Simulation summary

[PBEsol + dilute-defect thermodynamics] RhSi (P213), interstitial Si (remark: not checked against measurements; a host atom left its site as it relaxed; may not be converged with the cell's size): effective formation energy at low temperature (stoichiometric crystal) = 5.24 eV
[HSE06 on r²SCAN geometries] amorphous-phase Ga2O3, Ga atom (neighbours O at 1.85, 1.87, 1.93 and 1.95 Å; H at 1.77 Å; nearest metal Ga at 3.02 Å; 1.77 Å from the defect) at interstitial H (charge 0; as H on metal; nearest metals Ga at 1.8 Å, Ga at 1.9 Å, Ga at 2.4 Å, Ga at 2.9 Å and Ga at 3.0 Å) (remark: a learned potential made the glass; the structure isn't a minimum in HSE06; this form is never the stable one in HSE06): net s spin on the atom (in its PAW sphere) = 0.008 electrons, net p spin on the atom (in its PAW sphere) = 0.026 electrons, net d spin on the atom (in its PAW sphere) = 0.030 electrons
[scalar-relativistic r²SCAN] free pair of neutral indium and thallium atoms, lowest electronic state found, positive when Tl carries the partial positive charge: dipole moment (2.6 Å apart) = 0.20 D
[scalar-relativistic r²SCAN] free pair of neutral helium and iodine atoms, in the lowest electronic state located: energy of the next electron configuration found above the lowest (2.2 Å apart) = 0.61 eV, energy of the next electron configuration found above the lowest (2.4 Å apart) = 0.35 eV, energy of the next electron configuration found above the lowest (2.6 Å apart) = 0.20 eV, energy of the next electron configuration found above the lowest (2.8 Å apart) = 0.11 eV, energy of the next electron configuration found above the lowest (3 Å apart) = 0.06 eV
[DFT-PBEsol] interstitial hydrogen in an m-ZrO2(010) stack contacted on both sides by TiN(001) electrodes, with an O excess of 5.5 nm⁻², at a depth of 3.3 Å into the electrode from interface 1, 9.2×10¹³ cm⁻² (remark: one site in one model; only metastable here; only its sign was checked against measurements): shift of the electron barrier (positive if the effective work function rises) = 0.01 eV
[PBEsol ΔSCF on r²SCAN+rVV10 geometries] clean anatase TiO2(101) surface, surface O atom (bonded to 2 Ti, and to Mo of the adsorbate; 0.2 Å above the adsorbate-free surface's top heavy atom) beside the adsorbed product of the step MoO2Cl2 → MoO2Cl* + Cl*, areal coverage of 0.86 per square nanometer (remark: its lab check passed, but had no case like this; the product may have lower forms): core-level O 1s binding energy (from the vacuum level of the adsorbate-free surface, calibrated to one measured line) = 536.74 eV, core-level O 1s binding-energy shift (relative to the substrate's own line) = 1.07 eV
[RPBE] hydrogen impurity at the CSL Σ9 (221)[1-10] symmetric tilt boundary in fcc rhodium, one segregated atom for every 0.87 nm² of boundary (remark: the same calculation in r2SCAN missed its lab check): segregation energy from an interstitial site in bulk Rh (negative if bound) (most stable site) = -0.27 eV
[DFT-HSE06] interstitial O near the interface of amorphous SiO2 on amorphous InGaZnO4, 3.0 Å into the amorphous InGaZnO4 from interface 2, bonded to 1 In + 1 O at charge +1, bonded to 3 In at charge -2 (remark: one site in one model; includes a wider rearrangement of the stack; this method missed its lab check): effective correlation energy U (charge 0) = 1.67 eV
[CCSD(T)//ωB97X-D3(BJ)] gas-phase electron-impact dissociative ionization e + C2H5F → C2H5⁺ + F + 2e, parent molecule: fluoroethane: thermochemical threshold energy at 0 K = 12.88 eV
[DFT-r2SCAN] Ge, sulfur–oxygen defect pair (S_Ge–O_i), at the measured lattice, charge 0, C1 symmetry, local vibrational mode: the 2nd highest of 4: harmonic wavenumber = 464 cm-1, harmonic wavenumber (64-site cell, one k-point) = 453 cm-1, harmonic wavenumber (¹⁸O in place of ¹⁶O at the defect's O) = 448 cm-1
[DFT-r2SCAN] NiSi2 (#225), free-standing (111) slab, 2.18 nm thick,, 21 atomic layers thick, terminated on each side by Si 0.78 Å above the next Ni plane before relaxation, current in the [1-21] direction at 300 K (remark: not checked against measurements): ballistic conductance per width (Fermi level shifted by -0.2 eV) = 12.2 G₀/nm, ballistic conductance per width (Fermi level shifted by -0.1 eV) = 12.7 G₀/nm, ballistic conductance per width (Fermi level shifted by +0.1 eV) = 15.2 G₀/nm, ballistic conductance per width (Fermi level shifted by +0.2 eV) = 15.8 G₀/nm
[scalar-relativistic r²SCAN] free pair of neutral phosphorus and chlorine atoms, lowest electronic state found, positive when Cl carries the partial positive charge: dipole moment (1.6 Å apart) = 1.46 D, dipole moment (1.8 Å apart) = 0.64 D
[B2GP-PLYP-D3(BJ)//ωB97X-D3(BJ)] gas-phase dissociation Hf(NMe2)3(OMe) → Hf(NMe2)2(OMe) + NMe2 (remark: not checked against measurements): bond dissociation energy at 0 K = 4.15 eV
[ωB97M-V/SMD//B3LYP-D4] aqueous oxidation of the Ge-Ge bond of Ge(SiH3)2(OH)-GeH3 (a cluster model of SiGe) by peracetic acid, 3 additional explicit water molecules, 1 M etchant, single-step oxidation (remark: this method missed its lab check; B3LYP-D4 and ωB97M-V disagree, so the saddle may be misplaced; probably too high, as this functional overestimates saddles with a long O-O bond; ωB97M-V's barriers for Ge and SiGe are far above those from measured etch rates): Gibbs energy barrier at 25 °C (largest rise from the reactants or any minimum reached first) = 131.9 kJ/mol, log10 of the Eyring rate per bond in s⁻¹ (25 °C, 1 mol/L of etchant) = -10.3, log10 of the second-order Eyring rate constant per bond in L mol⁻¹ s⁻¹ (25 °C, dilute limit) = -10.3
[DFT-r2SCAN] amorphous phase of InGaZnO4 (270 K/ps quench), Ga atom (bonded to 4 O; 3.91 Å from the defect) at an O vacancy holding one H (charge -1; as H on metal; the missing O was bonded to 2 In and 2 Zn; nearest metals Zn at 1.8 Å, In at 2.1 Å, Zn at 2.1 Å, In at 2.4 Å and Ga at 3.3 Å) (remark: such values missed their lab check; a learned potential made the glass; it may ionize in a larger cell; metals trap two of the electrons, and in HSE06 such forms are almost never as stable as charge +1): quadrupole coupling C_Q of ⁷¹Ga = 13.9 MHz, field-gradient asymmetry η = 0.25
[r²SCAN+rVV10] Ti(OiPr)4 adsorbed on bare rutile SnO2(110), undissociated, 0.58 molecules/nm²: deformation energy of the surface = 0.52 eV, deformation energy of the adsorbate = 0.84 eV, interaction energy of the deformed adsorbate and surface = -4.78 eV, nonlocal dispersion term of the adsorption energy = -1.13 eV